{"compound": "tausonite (strontium titanium trioxide)", "system": "point defect Y_Ti, 1 in every 8 substituted", "method": "r2SCAN meta-GGA", "lattice constant a [Å]": 3.967, "average distance from the dopant site to its 6 nearest neighbors [Å]": 2.125, "per-atom volume change ΔV/V0 [%]": 4.659}
{"compound": "TiCr₃CuTe₈", "space_group": "R3m", "method": "SevenNet-l3i5 (machine-learned potential)", "transverse wave speed cT in a polycrystalline solid [km s⁻¹]": 1.409, "Debye temperature from elastic constants [K]": 158.3}
{"compound": "Pd₂CuAl₃", "space_group": "P3̄m1", "system": "neutral point defect Pd_Cu, 36-atom cell, μi = μi(pure element)", "method": "r2SCAN meta-GGA", "remark": "doubtful: it includes the strain energy of another functional's geometry", "formation energy [eV]": -1.35}
{"compound": "Hf₄CoP", "space_group": "P4/mcc", "system": "(101) slab, thickness t = 8.1 Å", "method": "r2SCAN meta-GGA", "specific surface energy [J m⁻²]": 2.00}
{"compound": "Pb₂Cd₂SnSe₅", "space_group": "C2/m", "system": "neutral point defect V_Cd, 30-atom cell, μi = μi(pure element)", "method": "r2SCAN meta-GGA", "formation energy [eV]": 1.22}
{"compound": "MgZr₃N", "space_group": "Pm3̄m", "system": "point defect As_N, 1 in every 8 substituted", "method": "vdW-DF3-opt2", "substitutional energy [eV]": 4.67}
{"compound": "2H-YCuO₂", "system": "(112̄0) slab, thickness t = 3.5 Å", "method": "HISS", "ionisation energy [eV]": 6.26}
{"compound": "ordered MgSe₀.₅Te₀.₅", "space_group": "I4̄2d", "system": "(110) slab, thickness t = 13.1 Å", "method": "DFT (PBEsol)", "theoretical minimum direct energy gap [eV]": 2.492}